Calculated properties

Calculations on Sc$_{2}$SnPo$_{4}$ in C2/m with r²SCAN+rVV10 yield a Fermi-level DOS including spin-orbit effects of 0.10 per eV per atom.